Calculated properties

According to r²SCAN+rVV10, a 2D form of molybdenum dioxydichloride (space group Cc) (1 layer thick) has a mean electron effective mass of 0.99 electron masses.

According to DFT (PBEsol), Ba4Mg4As3PO2 (space group Amm2) (remark: doubtful: the gap is so narrow that the bands may be inverted) has a mean electron effective mass of 0.13 electron masses.

At the r2SCAN meta-GGA level, ZnMgSr4Sb3As (space group Cm) shows a mean electron effective mass of 0.31 electron masses.

At the DFT (PBEsol) level, AgNa2PO4 (space group I-42m) shows a mean electron effective mass of 0.46 electron masses.

According to DFT-LDA, sodium magnesium aluminum sulfide (NaMg2AlS4) (space group I-42m) has a mean electron effective mass of 0.26 electron masses.

According to DFT-LDA, lithium platinum bromide (Li2PtBr6) (space group P-31m) has a mean electron effective mass of 2.24 electron masses.

At the r²SCAN+rVV10 level, BaMnP2S8 (space group P-3) shows a mean electron effective mass of 1.41 electron masses.

At the HSE06+D3 level, a sheet of CdBr2 (space group R-3m) (3 layers) shows a mean electron effective mass of 0.30 electron masses.

According to r2SCAN meta-GGA, magnesium cadmium zinc selenide (Mg2CdZnSe4) (space group Cm) has a mean electron effective mass of 0.17 electron masses.

At the DFT (PBEsol) level, Bi3As5Se12 (space group Pm) shows a mean electron effective mass of 0.24 electron masses.

At the HSE06 hybrid DFT level, Sr4Po3S (space group Pm-3m) shows a mean electron effective mass of 0.34 electron masses.

According to r²SCAN+D3(BJ), GaS2 (space group P-1) has a mean electron effective mass of 0.40 electron masses.

At the LAK level, KFr3Br2Cl2 (space group Cmmm) shows a mean electron effective mass of 0.37 electron masses.

At the DFT (PBEsol) level, Ga3Al2P2Sb3 (space group Cm) shows a mean electron effective mass of 0.25 electron masses.

At the EV93 level, La3AlGa4SnO14 (space group P3) shows a mean electron effective mass of 0.49 electron masses.

According to rMS-RPBEl, magnesium cadmium mercury telluride (MgCd3HgTe5) (space group Cm) has a mean electron effective mass of 0.08 electron masses.

At the optB88-vdW level, a 2D form of hafnium disulphide (space group R-3m) (1 layer thick) shows a mean electron effective mass of 0.41 electron masses.

At the DFT (PBEsol) level, CuCd2GaTeS3 (space group Cm) shows a mean electron effective mass of 0.08 electron masses.

According to vdW-DF-C09, a 2D form of lithium chromium bromide (LiCrBr4) (space group P2/m) (1 layer thick) has a mean electron effective mass of 1.05 electron masses.

At the OFR2 level, Hf2SSe3 (space group P2_1/m) (remark: doubtful) shows a mean electron effective mass of 0.53 electron masses.

According to r²SCAN+D3(BJ)+SOC, SnZnCs2Te2Se2 (space group C2) (remark: doubtful) has a mean electron effective mass of 0.50 electron masses.

According to r2SCAN meta-GGA, Ag2BeSiTe4 (space group I-4) has a mean electron effective mass of 0.30 electron masses.

According to DFT (PBEsol), ReNaKRbO4 (space group I-4) (remark: doubtful) has a mean electron effective mass of 1.64 electron masses.

At the r2SCAN meta-GGA level, ZrAg3KSe3S (space group R3m) shows a mean electron effective mass of 0.30 electron masses.

According to HSE06 hybrid DFT, Hg4Mg2Se5S (space group P1) has a mean electron effective mass of 0.09 electron masses.

According to r2SCAN meta-GGA, Ba4SeTe3 (space group Cmmm) (remark: doubtful) has a mean electron effective mass of 0.39 electron masses.

At the r2SCAN meta-GGA level, Ga3In3P2Sb2As2 (space group C2) shows a mean electron effective mass of 0.03 electron masses.

At the HISS level, ZrO2 (space group Pbcn) shows a mean electron effective mass of 1.31 electron masses.

According to AM05, ScKSeTe (space group R3m) has a mean electron effective mass of 0.67 electron masses.

At the MS0 level, magnesium beryllium zinc telluride (MgBeZnTe3) (space group P3m1) shows a mean electron effective mass of 0.16 electron masses.

At the vdW-DF level, a 2D form of lead monoxide (space group Pnma) (N = 2 layers) (remark: doubtful) shows a mean electron effective mass of 0.28 electron masses.

At the r²SCAN+D4 level, Zn3Se2Te (space group Cc) shows a mean electron effective mass of 0.12 electron masses.